Calculated properties

Pb2ZrTiO6 in Pmm2, -0.5% biaxial strain in the (100) plane by MACE-MPA-0 (machine-learned potential) (remark: doubtful: it relaxed to a cell whose proportions differ from the given one's by over 8%) -> E$_{strained}$ − E$_{unstrained}$ 0.264 meV atom⁻¹, average in-plane stress (tensile positive) -0.582 GPa
InAl3N4 in P3m1, -3.6% uniaxial strain along [0001], other dimensions held by DFT-PBEsol -> E$_{strained}$ − E$_{unstrained}$ 16.76 meV atom⁻¹, uniaxial stress σ (positive in tension) -12.60 GPa
RbLaIrO$_{4}$ in I4mm, ε$_{biax}$ = -1% in the (100) plane by MACE-MPA-0 (machine-learned potential) -> E$_{strained}$ − E$_{unstrained}$ 2.173 meV atom⁻¹, average in-plane stress (tensile positive) -2.416 GPa
Bi4SeTe5, sheet, -1% uniaxial strain along a shortest lattice vector by PET-OMAD-S (machine-learned potential) -> E$_{strained}$ − E$_{unstrained}$ 0.384 meV atom⁻¹, σ$_{2D}$ (uniaxial, tensile positive) -0.378 N/m
Mg$_{7}$Ti in P$\bar{6}$m2, +1.5% biaxial (0001) strain at constant perpendicular cell length by EAM (force field) -> E$_{strained}$ − E$_{unstrained}$ 3.252 meV atom⁻¹, average in-plane stress (tensile positive) 1.522 GPa
ZrTi$_{3}$Si$_{4}$ in Pm, shear strain of +3.6% between the [100] and [010] directions by MACE-MPA-0 (machine-learned potential) -> E$_{strained}$ − E$_{unstrained}$ 5.129 meV atom⁻¹, shear component of the stress tensor 2.922 GPa
Cs2Cu2TiSe4 in P42/mcm, -3% biaxial strain in the (001) plane by DFT-PBEsol -> E$_{strained}$ − E$_{unstrained}$ 10.53 meV atom⁻¹, average in-plane stress (tensile positive) -2.109 GPa
hexagonal La$_{2}$O$_{2}$S in P$\bar{3}$m1, ε$_{biax}$ = -1.2% in the (11$\bar{2}$0) plane by optB88-vdW -> E$_{strained}$ − E$_{unstrained}$ 2.964 meV atom⁻¹, average in-plane stress (tensile positive) -2.045 GPa
PtCoGeSi in Pmc2$_{1}$, [100] axis strained by -4.5%, remaining dimensions unchanged by SevenNet-l3i5 (machine-learned potential) -> E$_{strained}$ − E$_{unstrained}$ 15.34 meV atom⁻¹, uniaxial stress σ (positive in tension) -7.971 GPa
BaSrZr$_{2}$O$_{6}$ in Amm2, [001] axis strained by +1%, remaining dimensions unchanged by DFT-PBEsol -> E$_{strained}$ − E$_{unstrained}$ 0.937 meV atom⁻¹, uniaxial stress σ (positive in tension) 2.418 GPa
Sn$_{3}$GeSi$_{2}$N$_{8}$ in Pm, [001] axis strained by +2%, remaining dimensions unchanged by SevenNet-0 (machine-learned potential) -> E$_{strained}$ − E$_{unstrained}$ 3.203 meV atom⁻¹, uniaxial stress σ (positive in tension) 3.644 GPa
Si$_{5}$Ge$_{3}$ in P$\bar{4}$3m, ε$_{biax}$ = -1% in the (110) plane by Tersoff (force field) -> E$_{strained}$ − E$_{unstrained}$ 2.647 meV atom⁻¹, average in-plane stress (tensile positive) -2.028 GPa
Na$_{2}$Ag$_{3}$Cl$_{5}$ in C2/m, ε$_{biax}$ = -3% in the (100) plane by SevenNet-l3i5 (machine-learned potential) -> E$_{strained}$ − E$_{unstrained}$ 5.445 meV atom⁻¹, average in-plane stress (tensile positive) -1.314 GPa
Hf$_{2}$ZrTiN$_{4}$ in P2/m, +2% biaxial (001) strain at constant perpendicular cell length by PET-OMAD-S (machine-learned potential) -> E$_{strained}$ − E$_{unstrained}$ 14.73 meV atom⁻¹, average in-plane stress (tensile positive) 10.50 GPa
Mg$_{2}$SnBr$_{6}$, sheet, ε$_{biax}$ = +1.5% in plane by SevenNet-0 (machine-learned potential) -> E$_{strained}$ − E$_{unstrained}$ 2.042 meV atom⁻¹, average in-plane stress σ$_{2D}$ (+ tensile, − compressive) 0.442 N/m
GaAlAsSb in P3m1, [0001] axis strained by +1.6%, remaining dimensions unchanged by PET-OMAD-S (machine-learned potential) -> E$_{strained}$ − E$_{unstrained}$ 2.306 meV atom⁻¹, uniaxial stress σ (positive in tension) 1.810 GPa